DFT results

Task: estimate the r²SCAN result for L10 ZnPd.
Answer: Pd–Zn nearest-neighbor distance 2.64 Å

Q: What does r²SCAN+U give for Na2SrCoV2O8 [P21/c]?
A: The V–O nearest-neighbor distance is 1.68 Å, the Co–O nearest-neighbor distance is 2.02 Å, the Na–O nearest-neighbor distance is 2.27 Å and the Sr–O nearest-neighbor distance is 2.52 Å.

Task: estimate the r²SCAN result for ScNiRuIn [Pmmm].
Answer: Ni–In nearest-neighbor distance 2.70 Å and Sc–Ru nearest-neighbor distance 2.70 Å

Q: What does r²SCAN give for PtPd9Hf2 [#123]?
A: The Hf–Pd nearest-neighbor distance is 2.74 Å, the shortest Pd–Pd bond length is 2.79 Å and the Pd–Pt nearest-neighbor distance is 2.80 Å.

Q: What does r²SCAN give for AgYOS [#54]?
A: The Y–O nearest-neighbor distance is 2.23 Å and the Ag–S nearest-neighbor distance is 2.48 Å.

Q: What does r²SCAN give for Pt5CaAs2 [#71]?
A: The Pt–As nearest-neighbor distance is 2.37 Å and the Ca–As nearest-neighbor distance is 3.15 Å.

Task: estimate the r²SCAN result for Zn3Zr3Hf2 [#71].
Answer: Zr–Zn nearest-neighbor distance 2.80 Å and Hf–Zn nearest-neighbor distance 2.81 Å

Q: What does r²SCAN+rVV10 give for TiPu2Na2Se6 [#12]?
A: The Ti–Se nearest-neighbor distance is 2.60 Å, the Pu–Se nearest-neighbor distance is 2.88 Å and the Na–Se nearest-neighbor distance is 2.95 Å.

Q: What does r²SCAN+rVV10 give for GaInZnTe2Se2 [#5]?
A: The Ga–Se nearest-neighbor distance is 2.43 Å, the Zn–Se nearest-neighbor distance is 2.47 Å, the Ga–Te nearest-neighbor distance is 2.61 Å and the In–Se nearest-neighbor distance is 2.62 Å.

Q: What does r²SCAN+rVV10 give for TlRbSe2 [#140]?
A: The Tl–Se nearest-neighbor distance is 2.69 Å and the Rb–Se nearest-neighbor distance is 3.54 Å.

Q: What does r²SCAN+rVV10 give for CdTbRbTe3 [#63]?
A: The Cd–Te nearest-neighbor distance is 2.79 Å, the Tb–Te nearest-neighbor distance is 3.12 Å and the Rb–Te nearest-neighbor distance is 3.66 Å.

Q: What does r²SCAN+rVV10 give for SrSb2 [#62]?
A: The shortest Sb–Sb bond length is 2.90 Å and the Sr–Sb nearest-neighbor distance is 3.42 Å.